First-principles data

According to PET-OMAD-S (machine-learned potential), TaMoN (P4/nmm) has a stiffness matrix element C44 of 143.1 GPa, a Poisson's ratio from the Hill-averaged bulk and shear moduli of 0.278, a polycrystalline P-wave velocity of 6.261 km/s, a transverse wave speed cT in a polycrystalline solid of 3.472 km/s and a Debye temperature from elastic constants of 501.2 K.
According to DFT (r2SCAN), ZrHfCSi (P4/mmm) has a bulk modulus B0 of 157 GPa.